Simulation summary

- orthorhombic GeH3Cl (germyl chloride) in No. 36, +1% (001) biaxial strain: HSE06+D3 volume 17.2 Å³ per atom